Computed values

Crystal & Case & Functional & Remark & Workfunction [eV] \\
\hline
TaS$_{2}$ & $\mathrm{N_{S}}$ defect in a sheet, doped with 12.5% nitrogen & DFT-PBEsol & doubtful & 5.1 \\